{"formula": "ordered Si1.5Sn0.5C", "sg": "P3m1, #156", "case": "-1.2% biaxial strain in the (0001) plane", "xc": "PET-OMat-S (machine-learned potential)", "energy relative to the unstrained cell [meV/atom]": 2.785, "mean in-plane stress, positive in tension [GPa]": -2.346}
{"formula": "chalcopyrite CuInSe2", "sg": "I-42d", "case": "+1% biaxial strain in the (110) plane, other dimensions held", "xc": "PET-OMAD-S (machine-learned potential)", "energy relative to the unstrained cell [meV/atom]": 2.021, "mean in-plane stress, positive in tension [GPa]": 1.310}
{"formula": "monoclinic AlNbO4", "sg": "C2/m, #12", "case": "+1.2% uniaxial strain along [100]", "xc": "MACE-MPA-0 (machine-learned potential)", "energy relative to the unstrained cell [meV/atom]": 0.983, "uniaxial stress, positive in tension [GPa]": 2.097}
{"formula": "rocksalt FK", "case": "+1.5% uniaxial strain along [111]", "xc": "CHGNet 0.3.0 (machine-learned potential)", "energy relative to the unstrained cell [meV/atom]": 0.347, "uniaxial stress, positive in tension [GPa]": 0.385}